First-principles data

With HSE06, we obtain for the (001) facet of SnS (Cmcm) (terminated by SnS over SnS, from the bulk band edges) a VBM depth below vacuum of 5.17 eV. When SnS (Pnma) is measured, the ionisation energy is 4.71 eV (single crystal, 300 K, XPS).
With r2SCAN+U+rVV10, we obtain for the (100) surface of Bi2CoO3(SO4) (Pbcm) (ending in half a plane of O over S, half a plane of O and 2 O, from the bulk band edges) a VBM depth below vacuum of 7.50 eV.
Calculations on the (010) facet of Sr₃O₂(AsO₄) (Cmc2₁) (terminated by 2 O over O, As and 3 Sr, from the bulk band edges) with r²SCAN yield a VBM depth below vacuum of 6.55 eV.
With HSE06, we obtain for the (001) facet of CuAu-I-type GaSb₀.₅As₀.₅ (terminated by half a layer of Ga over As, from the bulk band edges) a VBM depth below vacuum of 4.75 eV.
Calculations on the (102̄) facet of Bi₃AsS₆ (P2₁/m) (terminated by S over S and BiAsS₂, from the bulk band edges) with r2SCAN+rVV10 yield a VBM depth below vacuum of 5.76 eV.
With HSE06, we obtain for the (101) facet of ordered CuGa₀.₅Al₀.₅Te₂ (I4̄2m) (terminated by half a layer of Ga over Te, from the bulk band edges) a VBM depth below vacuum of 5.39 eV.
Calculations on the (100) facet of Zn₄B₆O₁₂S (I4̄3m) (terminated by half a layer of B over 2 Zn, from the bulk band edges) with r²SCAN yield a VBM depth below vacuum of 8.06 eV.
Calculations on the (001) facet of Fe₁₀O₁₁ (P1̄) (terminated by O over Fe, O and Fe, from the bulk band edges) with r2SCAN+U yield a VBM depth below vacuum of 4.44 eV.
With r2SCAN+U, we obtain for the (010) surface of CaVO3 (P-1) (ending in O over VO, from the bulk band edges) a VBM depth below vacuum of 6.21 eV.
Calculations on the (011) surface of Ce2NCl3 (Ibam) (ending in Ce over Cl, from the bulk band edges) with HSE06 yield a VBM depth below vacuum of 4.88 eV.
With HSE06, we obtain for the (010) surface of Ca2PtO4 (Pbam) (ending in O over Pt, from the bulk band edges) a VBM depth below vacuum of 6.76 eV.
Calculations on the (101) facet of Ruddlesden–Popper Sr₃Ti₂O₇ (terminated by half a layer of Sr over O, Sr and O, from the bulk band edges) with HSE06 yield a VBM depth below vacuum of 4.98 eV.
Calculations on the (010) facet of Au₂(SeO₃)₂(SeO₄) (Cmc2₁) (terminated by Au₂Se₂O₄ over Se, from the bulk band edges) with r2SCAN+rVV10 yield a VBM depth below vacuum of 7.51 eV.
With HSE06, we obtain for the (100) surface of Na2NbO2(AsO4) (C2/c) (ending in half a plane of Na over O, from the bulk band edges) a VBM depth below vacuum of 6.95 eV.
With HSE06, we obtain for the (100) facet of Cu₂(AsO₄)Cl (P2₁/m) (terminated by half a layer of Cu over Cl, from the bulk band edges) a VBM depth below vacuum of 7.88 eV.
Calculations on the (001) facet of MnGe₂F₆ (C2/c) (terminated by F over GeF₂, from the bulk band edges) with HSE06 yield a VBM depth below vacuum of 7.19 eV.